First-principles data

| Crystal | Space group | System | Theory | Result |
|---|---|---|---|---|
| MnFeRuGe | #216 | - | r2SCAN | ΔHf -0.14 eV atom⁻¹ |
| SrSn3Sb4 | Pnma | 121Sb Mössbauer spectrum | r²SCAN+rVV10 | mean isomer shift δ with respect to InSb -0.73 mm/s |
| La2CeYN4 | #10 | - | r2SCAN | ΔHf -1.66 eV atom⁻¹ |
| Li4V2OF7 | #8 | - | r²SCAN+U | average QTAIM charge of Li 0.92 e; average QTAIM charge of V 1.78 e; average QTAIM charge of O -1.30 e; average QTAIM charge of F -0.85 e |
| LiHoGe | #189 | - | r2SCAN | shear modulus of elasticity 53.5 GPa; E 126 GPa; Poisson coefficient 0.18; volumetric mass density 6.78 g/cm³; bulk modulus under hydrostatic loading 65.1 GPa; elastic anisotropy (universal index) 0.23 |
| Rh4In3Al | #123 | - | r2SCAN | absorption cross section per particle volume (C_abs/V) for a small sphere immersed in water, 400 to 700 nm 19 μm²/μm³; absorption cross section per particle volume (C_abs/V) for a small sphere immersed in water, 700 to 1350 nm 6.2 μm²/μm³ |
| Ag2Al5 | #166 | - | r2SCAN | ε″ (interband, 3 eV) 11; ε″ (interband, 5 eV) 2.5 |
| C8H8O3 | #2 | - | r²SCAN+rVV10 shifted to the HSE06 gap | RI at 589 nm (vibration direction 24° from a) 1.51; n at 589 nm along the indicatrix axis 33° from the crystallographic c axis 1.91; refractive index at 589 nm in a direction 48° from the b axis 2.08 |
| BaMgZnS3 | #63 | - | r2SCAN | elastic modulus c44 12.8 GPa; elastic modulus c55 34.8 GPa; elastic modulus c66 37.7 GPa |
| Na4MgGe2S6 | #5 | - | r2SCAN | average QTAIM atomic volume of Na 9.5 Å^3; average QTAIM atomic volume of Mg 6.1 Å^3; average QTAIM atomic volume of Ge 14.3 Å^3; average QTAIM atomic volume of S 34.0 Å^3 |
| CoGeTe | #61 | - | r2SCAN | elastic modulus c44 78.3 GPa; elastic modulus c55 73.2 GPa; elastic modulus c66 94.4 GPa |
| Rh3IrB3 | #148 | - | r2SCAN | average QTAIM charge of Rh -0.07 e; average QTAIM charge of Ir -0.37 e; average QTAIM charge of B 0.19 e |
| Ba5In2As | #140 | - | r2SCAN | density of states at the Fermi level 0.59 per eV per atom |
| Ba3ScTe2O9 | #164 | - | r2SCAN | Ba 5p electron count per atom (filled states) 5.9; centre of gravity of the occupied Ba 5p states with respect to the Fermi energy -13.30 eV; Sc 3d electron count per atom (filled states) 1.2; centre of gravity of the occupied Sc 3d states with respect to the Fermi energy -4.92 eV; Te 5s electron count per atom (filled states) 1.4; centre of gravity of the occupied Te 5s states with respect to the Fermi energy -9.59 eV |
| Nb5Ru | Cmmm | - | r2SCAN | elastic modulus c44 66.5 GPa; elastic modulus c55 106 GPa; elastic modulus c66 58.8 GPa |
| V3Pd2Pt3 | #71 | - | r2SCAN | V 3d partial density of states at the Fermi level per eV per V atom 1.41; Pd 4d partial density of states at the Fermi level per eV per Pd atom 0.43; Pt 5d partial density of states at the Fermi level per eV per Pt atom 0.47 |